Simulation summary

When a neutral I vacancy (4-fold site) in O2I [P21/c] (24-atom cell) is calculated with DSH, the calculated energy gap between occupied and unoccupied states is 2.782 eV, the net spin magnetization integrated over the cell is 1 μ_B and the largest single-site spin moment (m_max) is 0.374 μ_B.

When sodium at the mercury position in β-HgS (1-in-16 replacement) is calculated with r²SCAN, the calculated energy gap between occupied and unoccupied states is 0.000 eV.

We ran HSE06+D3(BJ) on bismuth at the tellurium position (site 5 of 5) in Sb4STe5 [Pm] (dopant: Bi, 20%) and found that its calculated energy gap between occupied and unoccupied states is 0.000 eV.

We ran GGA-PBEsol on sulfur at the antimony position (site 3 of 3) in Ga7AsSb6 [Imm2] (1-in-12 replacement) and found that its calculated energy gap between occupied and unoccupied states is 0.000 eV.

When a neutral vacant strontium site (10-fold site) in Sr2OPo [P4/nmm] (supercell of 32 atoms) is calculated with DD-RSH-CAM, the calculated energy gap between occupied and unoccupied states is 1.779 eV.

We ran GGA-PBEsol on gallium at the tin position (site 2 of 2) in SnSi3 [P-4m2] (1-in-6 replacement) and found that its calculated energy gap between occupied and unoccupied states is 0.000 eV.

We ran HSE on FrHPo [Amm2] (remark: doubtful: the k-mesh, or the interpolation on it, may be too coarse) and found that its calculated energy gap between occupied and unoccupied states is 0.173 eV and its calculated width of the largest electronic gap close to E_F is 0.232 eV.

When a neutral vacant germanium site (site 6 of 9) in Ge9Si7 [R3m] (supercell of 48 atoms) is calculated with r²SCAN+rVV10, the calculated energy gap between occupied and unoccupied states is 0.000 eV.